r2SCAN+D3(BJ) gives the titanium hafnium tantalum oxide TiHf<sub>2</sub>TaO<sub>8</sub> in C222 (remark: not the ground state; doubtful: it includes the strain energy of another functional's geometry) an energy of formation of -3.45 eV/atom. PET-MAD-S 1.6 (machine-learned potential) gives FrKAlAgCl6 in F-43m a longitudinal speed of sound in a polycrystal of 3.686 km/s, a transverse speed of sound in a polycrystal of 1.989 km/s and an elastic Debye temperature of 222.2 K. PET-OMat-S (machine-learned potential) predicts that the Ti-Cr-Ir-Zn compound TiCrIrZn in F-43m (-2% uniaxial strain along [001]) has an energy relative to the unstrained cell of 2.675 meV/atom and a uniaxial stress, positive in tension of -3.047 GPa. DFT (PBEsol) predicts that the ruthenium silicide Ru<sub>3</sub>Si<sub>4</sub> in C2/m has a volume of 14.3 Å³/atom. mBEEF gives the strontium nickel platinum oxide Sr<sub>2</sub>NiPtO<sub>6</sub> in P-3m1 (on the lattice of Ba2NiPtO6) a mean electron mass of 1.61 m_e. DFT (PBEsol) gives the rubidium lithium lead fluoride RbLiPbF<sub>6</sub> in P312 (remark: doubtful) a hole mass (harmonic mean over directions) of 8.436 m_e. HSE06+D3(BJ) predicts that InGaSeTe in R3m has a computed smallest direct gap of 0.625 eV and a hole mass (harmonic mean over directions) of 0.177 m_e. PET-OMat-S (machine-learned potential) predicts that the hafnium titanium silver antimonide Hf<sub>2</sub>Ti<sub>4</sub>AgSb in Pm has a lowest optical phonon at the zone centre (negative if imaginary) of 83.68 cm⁻¹. DFT-LDA predicts that the barium magnesium fluoride BaMgF<sub>2</sub> in R-3m has a density of states within about 0.2 eV of the Fermi level of 0.140 states/eV per atom, a shear modulus (Hill average) of 18.14 GPa, a Young's modulus (Hill average) of 49.21 GPa, an elastic constant C11 of 88.85 GPa, an elastic constant C12 of 51.38 GPa and an elastic constant C13 of 40.63 GPa. hybrid DFT (HSE06) predicts that the Ti-Mo compound TiMo<sub>3</sub> in Immm has an energy of formation of -0.10 eV/atom. SevenNet-0 (machine-learned potential) predicts that the molybdenum titanium niobium nitride MoTi<sub>2</sub>NbN<sub>4</sub> in R3m (remark: without LO-TO splitting) has a top optical phonon of 641 cm-1. SCAN predicts that the magnesium cadmium zinc telluride MgCdZn<sub>4</sub>Te<sub>6</sub> in P3m1 has a computed band gap of 1.23 eV. hybrid DFT (HSE06) predicts that TlSe-type InGaSe2 in I4/mcm (+2.4% uniaxial strain along [110], other dimensions held) has a computed smallest direct gap of 0.418 eV, an energy relative to the unstrained cell of 1.820 meV/atom and a uniaxial stress, positive in tension of 0.901 GPa. PBEsol+SOC gives the Nb-Sn compound Nb<sub>7</sub>Sn in I4/mmm a density of states within about 0.2 eV of the Fermi level of 1.165 states/eV per atom. DFT (r2SCAN) gives the chromium tantalum tungsten nitride Cr<sub>2</sub>TaWN<sub>4</sub> in P3 a net moment of 0.32 μB/atom. mBEEF predicts that the Hf-Ni-Zn-Ga compound Hf<sub>2</sub>Ni<sub>4</sub>ZnGa in P-3m1 (+0.8% uniaxial strain along [1-100]) has a density of states within about 0.2 eV of the Fermi level of 0.615 states/eV per atom.